Relaxed structures from a DFT study of a C dangling bond (backed by three Si) near the interface of SiO2 on the polar faces of 4H-SiC

They can include metastable forms and reference structures, such as a clean host or a free molecule. Learned potentials proposed many of the starting structures, and made any amorphous part.

A reaction's end (C91H8O63Si120, charge +1, net moment 1 μB), relaxed in r2SCAN:
282
Lattice="11.0972 0 0 -0.4268 11.089 0 -0.8096 0.6209 25.9901" pbc="T T T"
C 4.055 4.632 0.505
C 4.923 1.629 0.642
C 3.149 7.62 0.618
C 7.955 1.05 0.726
C 0.963 5.282 0.707
C 9.261 5.93 0.671
H 8.151 6.081 0.736
C 6.121 6.887 0.717
C 8.269 9.069 0.696
C 2.31 10.551 0.749
C 10.856 0.091 0.751
C 1.893 2.371 0.751
C 10.044 2.986 0.758
C 0.162 8.279 0.792
C 5.289 9.82 0.777
C 7.026 3.894 0.915
Si 3.625 2.892 1.236
Si 2.745 5.847 1.174
Si 6.575 2.161 1.346
Si 5.711 5.133 1.303
Si 4.824 8.106 1.343
Si 1.881 8.816 1.339
Si 7.005 10.358 1.271
Si 1.46 0.654 1.375
Si 0.617 3.558 1.378
Si 8.783 4.193 1.359
Si -0.223 6.586 1.425
Si 7.68 7.537 1.443
Si 9.99 9.502 1.386
Si 4.017 11.044 1.363
Si 9.639 1.328 1.487
C 2.741 5.842 3.123
C 6.584 2.147 3.238
C 3.614 2.897 3.16
C 8.742 4.355 3.233
C 5.715 5.115 3.201
C 7.866 7.328 3.241
C 4.859 8.078 3.221
C 1.892 8.803 3.225
C 7.021 10.316 3.189
C 4.023 11.035 3.24
C 1.462 0.666 3.253
C 9.596 1.381 3.319
C 0.615 3.603 3.252
C -0.236 6.566 3.269
C 9.991 9.521 3.257
Si 5.299 3.383 3.849
Si 2.336 4.122 3.824
Si 7.428 5.581 3.845
Si 4.432 6.345 3.834
Si 6.154 0.429 3.871
Si 3.175 1.179 3.861
Si 0.205 1.89 3.92
Si 8.292 2.624 3.886
Si 10.448 4.837 3.889
Si 1.488 7.071 3.851
Si 9.586 7.81 3.894
Si 6.56 8.592 3.864
Si 3.587 9.312 3.875
Si 0.613 10.028 3.885
Si 8.717 10.751 3.905
C 5.306 3.381 5.743
C 2.336 4.125 5.731
C 7.439 5.595 5.731
C 4.445 6.345 5.73
C 1.483 7.072 5.742
C 6.58 8.566 5.744
C 6.161 0.416 5.757
C 3.176 1.173 5.759
C 0.194 1.896 5.79
C 8.291 2.632 5.762
C 10.437 4.848 5.761
C 9.578 7.806 5.766
C 3.597 9.305 5.762
C 0.613 10.03 5.773
C 8.716 10.754 5.778
Si 1.474 0.669 6.411
Si 9.573 1.396 6.392
Si 6.579 2.139 6.384
Si 3.605 2.892 6.394
Si 0.634 3.627 6.386
Si 8.723 4.36 6.375
Si 5.723 5.111 6.365
Si 2.753 5.843 6.389
Si -0.223 6.576 6.378
Si 7.859 7.325 6.369
Si 4.871 8.067 6.384
Si 1.897 8.798 6.398
Si 10.004 9.533 6.406
Si 7.008 10.282 6.408
Si 4.027 11.027 6.401
C 8.725 4.36 8.246
C 5.722 5.114 8.243
C -0.219 6.583 8.248
C 7.856 7.333 8.238
C 1.473 0.672 8.294
C 9.571 1.394 8.259
C 6.577 2.129 8.261
C 3.608 2.888 8.287
C 0.638 3.63 8.259
C 2.752 5.844 8.281
C 4.88 8.066 8.271
C 1.9 8.798 8.282
C 10.005 9.537 8.284
C 7.008 10.282 8.291
C 4.028 11.023 8.291
Si 6.988 3.861 8.846
Si 9.157 6.115 8.836
Si 7.869 0.921 8.926
Si 4.877 1.655 8.949
Si 1.904 2.404 8.934
Si 10.034 3.109 8.859
Si 4.028 4.611 8.926
Si 1.047 5.348 8.92
Si 6.158 6.833 8.898
Si 3.181 7.568 8.927
Si 0.191 8.303 8.912
Si 8.291 9.047 8.913
Si 5.302 9.787 8.933
Si 2.325 10.525 8.926
Si -0.67 11.269 8.918
C 10.046 3.098 10.717
C 6.98 3.852 10.694
C 9.157 6.122 10.682
C 7.873 0.925 10.832
C 1.902 2.413 10.836
C 4.033 4.613 10.829
C 1.046 5.346 10.826
C 6.161 6.833 10.792
C 3.187 7.57 10.829
C 0.188 8.298 10.798
C 8.291 9.047 10.804
C 5.304 9.786 10.832
C 2.322 10.526 10.81
C -0.673 11.277 10.806
C 4.875 1.653 10.873
Si 8.727 4.357 11.117
Si 1.467 0.678 11.422
Si 5.767 5.095 11.403
Si -0.263 6.564 11.412
Si 7.877 7.302 11.403
Si 1.891 8.802 11.433
Si 10.009 9.546 11.411
Si 9.582 1.429 11.466
Si 6.601 2.167 11.463
Si 3.596 2.904 11.511
Si 0.599 3.625 11.47
Si 2.759 5.846 11.469
Si 4.897 8.063 11.477
Si 7.016 10.282 11.453
Si 4.017 11.001 11.491
C 8.735 4.342 12.84
C 1.473 0.68 13.277
C 5.811 5.083 13.281
C -0.29 6.537 13.312
C 7.896 7.274 13.298
C 1.873 8.799 13.305
C 10.012 9.562 13.278
C 7.018 10.282 13.339
C 9.58 1.456 13.442
C 6.616 2.179 13.394
C 0.561 3.629 13.421
C 2.779 5.861 13.373
C 4.915 8.057 13.417
C 4.016 10.983 13.41
C 3.579 2.923 13.471
Si 7.632 5.441 13.816
Si 8.351 2.882 13.899
Si 10.191 4.796 13.869
Si 4.551 6.301 13.939
Si 1.416 7.075 13.913
Si 9.592 7.818 13.866
Si 0.614 10.048 13.902
Si 8.725 10.781 13.945
Si 6.166 0.429 13.976
Si 3.161 1.15 13.974
Si 0.222 1.877 14.007
Si 5.344 3.415 13.977
Si 6.658 8.53 13.98
Si 3.552 9.219 14.046
Si 2.244 4.197 14.057
C 8.714 4.41 15.165
H 1.254 7.149 15.36
O 9.534 7.953 15.496
O 0.67 10.217 15.548
O 6.06 0.432 15.591
O 2.959 1.033 15.605
O 5.509 3.625 15.608
O 4.791 6.165 15.568
O 6.985 8.57 15.613
O 8.731 10.528 15.578
O 0.428 1.665 15.668
O 1.994 4.479 15.675
O 3.323 8.944 15.662
Si 8.484 9.017 16.148
Si 1.533 0.551 16.234
H 8.694 4.451 16.251
Si 5.187 4.915 16.536
H 10.408 1.748 17.112
Si 2.4 5.132 17.112
O 2.438 6.748 17.108
Si 3.079 8.243 17.122
Si 6.23 0.743 17.153
O 7.455 1.781 17.321
O 3.882 4.571 17.427
O 6.282 5.281 17.663
O 8.755 8.97 17.716
O 4.893 1.449 17.753
O 4.544 8.172 17.788
O 1.229 11.513 17.834
O 6.088 10.401 17.873
O 10.021 1.526 17.971
O 2.093 9.108 18.075
O 1.504 4.576 18.342
Si 8.611 2.155 18.388
O 8.734 3.778 18.517
Si 5.581 9.059 18.637
O 8.961 6.489 18.704
Si 8.392 7.992 18.945
Si 1.48 10.331 18.941
Si 4.569 2.212 19.149
O 6.78 8.059 19.053
O 3.004 2.587 19.28
Si 5.893 5.038 19.26
O 5.499 3.482 19.422
Si 8.713 5.081 19.48
O 0.061 10.028 19.644
Si 1.9 3.691 19.654
H 4.844 5.933 19.739
O 8.161 1.463 19.786
O 4.85 9.546 19.981
O 7.241 5.23 20.142
O 0.547 2.991 20.212
O 2.503 10.672 20.175
O 4.98 1.159 20.3
O 9.043 8.598 20.285
O 9.818 4.876 20.639
Si 4.058 10.761 20.663
Si 10.091 9.704 20.809
O 2.468 4.632 20.881
Si 8.678 1.18 21.282
Si -0.501 3.612 21.29
O 9.26 10.996 21.328
O 9.534 2.489 21.737
O 1.127 6.719 21.726
O -0.216 9.032 22.063
O 7.362 0.941 22.227
Si 1.69 5.254 22.16
O 4.521 10.659 22.22
O 0.425 4.251 22.495
Si 0.239 7.642 22.711
O 10.034 6.751 23.141
Si 5.623 11.516 23.05
O 2.568 5.523 23.503
O 5.222 1.542 23.85
O 1.146 7.916 24.036
O 8.873 4.429 24.084
O 4.116 3.69 24.223
O 9.745 1.983 24.298
O 3.941 8.166 24.265
O 6.709 8.202 24.33
O 2.408 10.113 24.337
O 8.722 10.33 24.342
O 6.158 10.619 24.283
O 0.007 11.209 24.324
O 2.616 1.581 24.366
Si 9.698 5.813 24.393
O 5.114 5.97 24.377
Si 3.694 5.164 24.61
Si 4.075 2.195 24.744
Si 5.317 7.509 24.827
Si 2.442 8.555 24.753
Si 7.315 9.66 24.822
Si 1.505 11.311 24.894
Si 9.641 11.591 24.876
Si 8.797 3.087 25.019
O 7.42 2.151 25.32
O -0.023 5.605 25.266
O 8.709 6.757 25.296
H 1.004 3.005 25.646
H -0.659 8.861 25.687
H 4.445 10.451 25.674

A reaction's end (C91H8O63Si120, charge +1, net moment 1 μB), relaxed in r2SCAN:
282
Lattice="11.0972 0 0 -0.4268 11.089 0 -0.8096 0.6209 25.9901" pbc="T T T"
C 4.048 4.652 0.499
C 3.151 7.649 0.628
C 1.869 2.408 0.746
C 0.946 5.325 0.719
C 6.138 6.894 0.704
C 8.244 9.07 0.702
C 2.306 10.598 0.743
C 10.831 0.143 0.763
C 7.927 1.078 0.754
C 4.928 1.651 0.843
C 9.984 3.077 0.779
C 9.164 6.107 0.801
C 0.162 8.321 0.795
C 5.279 9.842 0.791
C 7.005 3.921 0.947
Si 3.591 2.941 1.247
Si 2.726 5.877 1.172
Si 5.713 5.169 1.305
Si 4.856 8.107 1.345
Si 1.873 8.839 1.343
Si 7.007 10.353 1.293
Si 1.437 0.691 1.381
Si 0.58 3.604 1.379
Si 8.734 4.358 1.391
Si -0.244 6.615 1.433
Si 7.835 7.354 1.356
Si 9.961 9.53 1.379
Si 4.005 11.025 1.425
Si 9.613 1.395 1.498
Si 6.619 2.207 1.458
C 2.735 5.86 3.122
C 3.609 2.915 3.167
C 5.71 5.135 3.211
C 7.861 7.342 3.235
C 4.861 8.091 3.224
C 1.89 8.828 3.228
C 7.015 10.334 3.204
C 1.455 0.688 3.257
C 9.586 1.409 3.332
C 6.588 2.17 3.309
C 0.605 3.627 3.256
C 8.728 4.382 3.273
C -0.236 6.594 3.284
C 9.983 9.543 3.257
C 4.015 11.042 3.278
Si 2.324 4.144 3.829
Si 4.43 6.363 3.838
Si 6.157 0.438 3.9
Si 3.166 1.195 3.875
Si 0.196 1.914 3.926
Si 8.3 2.658 3.923
Si 5.294 3.412 3.872
Si 10.438 4.867 3.9
Si 7.427 5.617 3.866
Si 1.48 7.091 3.854
Si 9.568 7.825 3.895
Si 6.577 8.588 3.85
Si 3.587 9.314 3.891
Si 0.603 10.045 3.886
Si 8.713 10.771 3.91
C 2.333 4.139 5.736
C 4.442 6.358 5.737
C 1.483 7.088 5.747
C 6.58 8.579 5.745
C 6.159 0.428 5.777
C 3.173 1.188 5.77
C 0.192 1.911 5.797
C 8.294 2.649 5.791
C 5.3 3.397 5.761
C 10.436 4.865 5.775
C 7.433 5.611 5.754
C 9.575 7.822 5.773
C 3.595 9.314 5.775
C 0.612 10.044 5.777
C 8.714 10.77 5.786
Si 1.471 0.682 6.416
Si 9.573 1.409 6.404
Si 6.578 2.152 6.398
Si 3.601 2.908 6.404
Si 0.631 3.642 6.393
Si 8.722 4.378 6.391
Si 5.72 5.127 6.378
Si 2.752 5.858 6.393
Si -0.225 6.593 6.382
Si 7.857 7.341 6.377
Si 4.876 8.079 6.389
Si 1.895 8.81 6.403
Si 10.001 9.546 6.41
Si 7.008 10.289 6.415
Si 4.025 11.037 6.41
C 7.858 7.343 8.248
C 1.473 0.681 8.3
C 9.573 1.402 8.271
C 6.577 2.138 8.274
C 3.607 2.897 8.296
C 0.639 3.639 8.267
C 8.727 4.37 8.261
C 5.722 5.123 8.256
C 2.753 5.852 8.287
C -0.218 6.593 8.255
C 4.882 8.074 8.277
C 1.9 8.807 8.288
C 10.006 9.546 8.291
C 7.011 10.29 8.3
C 4.028 11.031 8.299
Si 9.159 6.125 8.844
Si 7.871 0.928 8.933
Si 1.904 2.411 8.939
Si 10.035 3.117 8.867
Si 6.989 3.87 8.855
Si 4.029 4.62 8.933
Si 1.048 5.357 8.925
Si 6.161 6.841 8.905
Si 3.184 7.575 8.931
Si 0.192 8.311 8.916
Si 8.293 9.055 8.92
Si 5.305 9.793 8.937
Si 2.325 10.532 8.929
Si -0.669 11.276 8.925
Si 4.878 1.663 8.954
C 10.05 3.102 10.726
C 6.984 3.855 10.703
C 9.161 6.126 10.691
C 7.878 0.928 10.84
C 1.905 2.415 10.842
C 4.037 4.616 10.837
C 1.051 5.349 10.833
C 6.167 6.835 10.799
C 3.192 7.573 10.834
C 0.191 8.301 10.803
C 8.295 9.05 10.811
C 5.309 9.789 10.838
C 2.324 10.529 10.813
C -0.669 11.28 10.813
C 4.879 1.657 10.878
Si 8.731 4.361 11.123
Si 1.472 0.68 11.425
Si 5.771 5.097 11.409
Si -0.258 6.567 11.416
Si 7.882 7.304 11.409
Si 1.894 8.803 11.432
Si 10.013 9.548 11.415
Si 9.587 1.431 11.471
Si 6.606 2.168 11.467
Si 3.6 2.906 11.514
Si 0.603 3.628 11.474
Si 2.763 5.849 11.474
Si 4.903 8.063 11.479
Si 7.021 10.283 11.457
Si 4.02 11.003 11.489
C 8.741 4.34 12.846
C 1.481 0.678 13.281
C 5.818 5.079 13.288
C -0.282 6.535 13.316
C 7.904 7.272 13.304
C 1.879 8.796 13.303
C 10.018 9.561 13.284
C 7.025 10.279 13.345
C 6.623 2.174 13.397
C 0.567 3.628 13.427
C 2.785 5.859 13.382
C 4.925 8.051 13.42
C 4.022 10.979 13.405
C 9.588 1.455 13.451
C 3.586 2.92 13.473
Si 7.638 5.44 13.821
Si 8.357 2.88 13.903
Si 10.197 4.795 13.873
Si 4.558 6.294 13.945
Si 1.422 7.074 13.917
Si 9.6 7.816 13.867
Si 0.622 10.044 13.901
Si 6.17 0.424 13.971
Si 3.17 1.146 13.973
Si 0.232 1.875 14.008
Si 5.35 3.408 13.976
Si 6.667 8.527 13.985
Si 3.561 9.214 14.03
Si 8.732 10.779 13.951
Si 2.251 4.191 14.06
C 8.72 4.41 15.17
H 1.26 7.151 15.364
O 9.549 7.948 15.499
O 0.682 10.207 15.549
O 6.041 0.416 15.587
O 2.978 1.022 15.608
O 5.514 3.602 15.61
O 4.797 6.143 15.576
O 6.999 8.564 15.62
O 3.336 8.924 15.642
O 8.74 10.523 15.585
O 0.453 1.66 15.669
O 2.008 4.454 15.683
Si 1.552 0.538 16.231
Si 8.5 9.01 16.151
H 8.7 4.454 16.256
Si 5.197 4.889 16.539
H 10.447 1.746 17.034
Si 6.252 0.716 17.141
Si 2.418 5.102 17.118
O 2.459 6.717 17.107
Si 3.124 8.201 17.088
O 7.468 1.77 17.28
O 3.898 4.539 17.439
O 6.294 5.234 17.671
O 4.608 8.111 17.711
O 8.781 8.952 17.719
O 4.921 1.395 17.793
O 6.141 10.369 17.843
O 1.255 11.482 17.833
O 10.055 1.527 17.894
O 2.174 9.081 18.056
Si 8.646 2.139 18.323
O 1.527 4.549 18.357
O 8.756 3.757 18.49
Si 5.621 9.012 18.57
O 8.988 6.455 18.688
Si 8.421 7.956 18.935
Si 1.511 10.276 18.91
O 6.808 8.023 19.036
Si 4.592 2.165 19.18
O 3.031 2.562 19.316
Si 5.914 4.989 19.267
O 5.531 3.428 19.456
Si 8.736 5.05 19.465
O 0.098 9.899 19.578
O 8.219 1.418 19.713
Si 1.912 3.661 19.667
H 4.861 5.876 19.753
O 4.831 9.492 19.88
O 7.268 5.194 20.134
O 0.561 2.947 20.212
O 2.496 10.622 20.178
O 4.969 1.099 20.343
O 9.064 8.541 20.288
O 9.837 4.833 20.627
Si 4.06 10.672 20.621
Si -0.95 9.633 20.77
O 2.457 4.598 20.915
Si 8.759 1.108 21.188
O 9.38 10.974 21.235
Si -0.5 3.564 21.284
O 9.537 2.434 21.714
O 1.065 6.666 21.765
O 7.445 0.743 22.085
O -0.177 9.011 22.054
Si 1.647 5.214 22.182
O 4.574 10.475 22.164
O 0.412 4.179 22.506
Si 0.201 7.619 22.749
Si 5.693 11.4 22.883
O 9.954 6.804 23.186
O 5.253 1.639 23.307
O 2.525 5.46 23.53
Si 4.035 2.212 24.071
O 8.772 4.508 24.103
O 1.134 7.899 24.054
O 2.616 1.561 24.218
O 4.177 3.736 24.204
O 9.65 2.062 24.328
O 5.089 6.01 24.34
O 3.907 8.181 24.27
O 6.622 8.335 24.273
O 2.349 10.123 24.319
O 8.671 10.423 24.333
O 6.119 10.774 24.303
O -0.032 11.329 24.328
Si 9.554 5.913 24.465
Si 3.684 5.217 24.63
Si 5.305 7.547 24.832
Si 2.417 8.563 24.771
Si 7.267 9.747 24.844
Si 1.464 11.317 24.896
Si 9.586 11.676 24.893
Si 8.705 3.176 25.05
O 7.307 2.247 25.342
O -0.131 5.687 25.282
O 8.526 6.824 25.342
H 0.968 3.049 25.641
H -0.673 8.889 25.69
H 4.422 10.478 25.688
H 4.489 2.048 25.794

A reaction's end (C91H8O63Si120, charge +1, net moment 1 μB), relaxed in r2SCAN:
282
Lattice="11.0972 0 0 -0.4268 11.089 0 -0.8096 0.6209 25.9901" pbc="T T T"
H 3.366 3.943 0.091
C 4.043 4.791 0.347
C 3.166 7.662 0.622
C 7.97 1.035 0.729
C 4.946 1.61 0.655
C 0.976 5.3 0.716
C 6.152 6.848 0.676
C 8.276 9.024 0.695
C 10.852 0.106 0.761
C 1.889 2.363 0.779
C 10.023 3.047 0.778
C 9.186 6.065 0.793
C 0.183 8.287 0.797
C 5.316 9.805 0.775
C 2.319 10.561 0.755
C 7.023 3.873 0.9
Si 2.722 5.929 1.166
Si 5.743 5.12 1.269
Si 7.857 7.314 1.343
Si 4.88 8.081 1.329
Si 1.887 8.828 1.346
Si 7.043 10.315 1.272
Si 1.445 0.628 1.396
Si 6.612 2.147 1.359
Si 3.612 2.666 1.372
Si 0.605 3.583 1.389
Si 8.753 4.317 1.373
Si -0.23 6.585 1.432
Si 9.981 9.492 1.377
Si 4.037 10.999 1.373
Si 9.638 1.362 1.493
C 2.752 5.839 3.111
C 6.597 2.134 3.245
C 3.625 2.88 3.2
C 5.714 5.097 3.176
C 7.874 7.309 3.223
C 4.881 8.063 3.209
C 1.904 8.8 3.231
C 7.037 10.303 3.189
C 4.037 11.02 3.245
C 1.468 0.654 3.268
C 9.605 1.38 3.326
C 0.621 3.601 3.26
C 8.739 4.35 3.256
C -0.221 6.565 3.282
C 9.999 9.512 3.256
Si 2.33 4.128 3.83
Si 7.439 5.586 3.847
Si 4.446 6.338 3.825
Si 6.595 8.562 3.838
Si 6.176 0.41 3.875
Si 3.179 1.137 3.892
Si 0.209 1.886 3.929
Si 8.306 2.624 3.894
Si 5.329 3.376 3.859
Si 10.447 4.84 3.896
Si 1.493 7.069 3.855
Si 9.58 7.796 3.89
Si 3.607 9.29 3.874
Si 0.614 10.011 3.893
Si 8.728 10.743 3.903
C 5.317 3.373 5.746
C 2.346 4.119 5.731
C 7.441 5.587 5.737
C 4.456 6.335 5.724
C 1.495 7.065 5.746
C 6.593 8.557 5.734
C 6.172 0.407 5.759
C 3.186 1.161 5.773
C 0.204 1.889 5.797
C 8.3 2.624 5.77
C 10.445 4.842 5.769
C 9.585 7.799 5.768
C 3.61 9.293 5.762
C 0.622 10.02 5.78
C 8.727 10.747 5.78
Si 1.479 0.658 6.419
Si 9.581 1.387 6.397
Si 6.591 2.128 6.389
Si 3.616 2.886 6.398
Si 0.641 3.622 6.39
Si 8.729 4.354 6.379
Si 5.733 5.105 6.37
Si 2.765 5.838 6.39
Si -0.215 6.572 6.38
Si 7.866 7.319 6.369
Si 4.889 8.059 6.38
Si 1.909 8.789 6.401
Si 10.011 9.523 6.41
Si 7.02 10.268 6.406
Si 4.042 11.013 6.407
C 5.73 5.107 8.247
C 7.865 7.326 8.241
C 1.481 0.664 8.3
C 9.58 1.386 8.264
C 6.585 2.122 8.265
C 3.617 2.881 8.289
C 0.648 3.624 8.263
C 8.733 4.353 8.251
C 2.763 5.837 8.283
C -0.209 6.577 8.251
C 4.891 8.058 8.27
C 1.91 8.791 8.285
C 10.014 9.529 8.288
C 7.018 10.274 8.292
C 4.038 11.014 8.295
Si 6.997 3.854 8.849
Si 9.165 6.109 8.839
Si 7.878 0.912 8.929
Si 1.913 2.397 8.937
Si 10.042 3.102 8.862
Si 4.038 4.604 8.928
Si 1.056 5.343 8.922
Si 6.168 6.826 8.901
Si 3.193 7.561 8.928
Si 0.201 8.296 8.915
Si 8.3 9.04 8.917
Si 5.313 9.778 8.935
Si 2.335 10.517 8.93
Si -0.662 11.261 8.923
Si 4.887 1.647 8.951
C 10.054 3.092 10.72
C 6.989 3.845 10.697
C 9.165 6.116 10.685
C 7.882 0.919 10.835
C 1.911 2.406 10.838
C 4.042 4.606 10.831
C 1.055 5.34 10.827
C 6.17 6.826 10.795
C 3.197 7.565 10.83
C 0.198 8.292 10.802
C 8.3 9.041 10.808
C 5.314 9.78 10.835
C 2.331 10.52 10.814
C -0.665 11.271 10.81
C 4.884 1.646 10.875
Si 8.736 4.351 11.12
Si 1.476 0.672 11.425
Si 5.775 5.089 11.406
Si -0.254 6.558 11.415
Si 7.886 7.295 11.408
Si 1.901 8.796 11.436
Si 10.018 9.539 11.415
Si 9.591 1.423 11.469
Si 6.61 2.16 11.467
Si 3.606 2.897 11.512
Si 0.607 3.618 11.47
Si 2.769 5.841 11.467
Si 4.906 8.057 11.48
Si 7.025 10.275 11.457
Si 4.026 10.994 11.495
C 8.743 4.336 12.843
C 1.481 0.674 13.28
C 5.819 5.077 13.285
C -0.281 6.531 13.315
C 7.905 7.268 13.303
C 1.883 8.793 13.309
C 10.021 9.556 13.283
C 7.025 10.277 13.344
C 9.589 1.45 13.444
C 6.623 2.174 13.398
C 0.569 3.623 13.419
C 2.788 5.857 13.367
C 4.923 8.052 13.421
C 4.025 10.977 13.415
C 3.588 2.917 13.47
Si 7.64 5.435 13.819
Si 8.36 2.876 13.902
Si 10.2 4.79 13.87
Si 4.558 6.296 13.94
Si 1.426 7.069 13.913
Si 9.6 7.813 13.871
Si 0.623 10.043 13.906
Si 8.734 10.776 13.949
Si 6.174 0.425 13.982
Si 3.168 1.145 13.977
Si 0.231 1.872 14.009
Si 5.351 3.41 13.98
Si 2.253 4.192 14.046
Si 6.666 8.525 13.985
Si 3.561 9.213 14.052
C 8.724 4.404 15.168
H 1.268 7.141 15.36
O 9.541 7.949 15.502
O 6.066 0.431 15.598
O 2.966 1.029 15.609
O 5.508 3.621 15.613
O 4.79 6.161 15.57
O 6.992 8.567 15.618
O 0.678 10.213 15.552
O 8.739 10.524 15.581
O 0.436 1.661 15.67
O 2.005 4.482 15.658
O 3.332 8.941 15.67
Si 1.539 0.547 16.239
Si 8.491 9.014 16.153
H 8.704 4.446 16.254
Si 5.185 4.912 16.54
H 10.407 1.745 17.107
Si 2.398 5.133 17.095
O 2.442 6.749 17.114
Si 3.083 8.245 17.131
Si 6.231 0.749 17.159
O 7.454 1.79 17.326
O 3.876 4.571 17.428
O 6.278 5.28 17.666
O 8.76 8.974 17.722
O 4.894 1.457 17.757
O 4.545 8.181 17.808
O 1.233 11.51 17.84
O 6.087 10.409 17.886
O 10.021 1.531 17.968
O 2.095 9.107 18.085
O 1.471 4.552 18.288
Si 8.614 2.168 18.387
O 8.741 3.79 18.51
O 8.962 6.497 18.712
Si 5.584 9.069 18.653
Si 8.398 8 18.955
Si 1.486 10.332 18.953
O 6.786 8.069 19.066
Si 4.561 2.22 19.15
O 2.992 2.588 19.272
Si 5.891 5.046 19.264
O 5.482 3.494 19.431
Si 8.714 5.087 19.483
Si 1.875 3.691 19.61
H 4.85 5.949 19.742
O 0.07 10.032 19.663
O 8.165 1.493 19.793
O 4.864 9.558 20.004
O 7.241 5.228 20.143
O 0.536 2.991 20.197
O 2.512 10.673 20.186
O 4.974 1.173 20.307
O 9.053 8.603 20.294
O 9.817 4.879 20.643
Si 4.066 10.773 20.68
O 2.436 4.691 20.792
Si 10.092 9.717 20.823
Si 8.682 1.199 21.285
Si -0.495 3.618 21.291
O 9.255 11.011 21.321
O 1.053 6.749 21.706
O 9.548 2.497 21.755
Si 1.673 5.298 22.082
O -0.233 9.064 22.097
O 7.365 0.968 22.229
O 4.53 10.688 22.24
O 0.457 4.262 22.471
Si 0.201 7.662 22.736
Si 5.633 11.554 23.065
O 9.987 6.803 23.191
O 2.648 5.579 23.355
O 5.225 1.61 23.829
O 1.159 7.91 24.035
O 8.843 4.474 24.099
O 5.226 6.012 24.227
O 9.775 2.048 24.332
O 4.09 3.737 24.282
O 3.936 8.135 24.272
O 6.701 8.288 24.264
O 2.411 10.122 24.332
O 8.719 10.397 24.33
O 6.164 10.695 24.323
O 0.012 11.248 24.332
O 2.625 1.599 24.381
Si 3.793 5.276 24.437
Si 9.607 5.888 24.455
Si 4.078 2.221 24.745
Si 5.365 7.533 24.794
Si 2.446 8.563 24.755
Si 7.324 9.708 24.832
Si 1.51 11.32 24.898
Si 9.645 11.639 24.883
Si 8.793 3.137 25.038
O 7.435 2.164 25.326
O -0.076 5.66 25.279
O 8.576 6.787 25.342
H 1.038 2.965 25.672
H -0.646 8.863 25.692
H 4.471 10.445 25.673
